According to r2SCAN+U, NiTeO4 (space group P21/c, #14) has an area of the smallest cell commensurate with sapphire(0001) at no more than 2% misfit of 169 Å² and a misfit strain for the best simple match to sapphire(0001) of 10.9 %.